{"compound": "W₄MoC₅", "space_group": "#187", "system": "Ta_W defect (site 1 of 2), 1/16 substitution", "method": "HSE", "near-Fermi-level density of states (DOS, window half-width ≈ 0.4 eV) [states/eV per atom]": 0.143}